First-principles data

[r2SCAN] orthorhombic Pt2AuZn8 [#71] (remark: metallic, and in good metals electrons carry most of the heat): ratio of bulk modulus to shear modulus = 4.90, longitudinal acoustic velocity = 3.71 km s⁻¹, shear sound velocity = 1.49 km s⁻¹, average elastic wave velocity v_m = 1.68 km s⁻¹, Debye temperature θ_D = 203 K, minimum lattice thermal conductivity κ_min = 0.61 W m-1 K-1
[r2SCAN] orthorhombic MnIr6In5 [#65]: density of states at the Fermi level with spin-orbit coupling = 0.18 per eV per atom
[r2SCAN] VPd2Pt4 [C2/m]: Pd NQCC (absolute value) = 57.9 MHz, frequency of the uppermost Pd NQR line = 15.9 MHz
[r2SCAN] Sc2Mg3Ni2 [Cmmm]: Ni NQCC (absolute value) = 24.9 MHz, frequency of the uppermost Ni NQR line = 13.9 MHz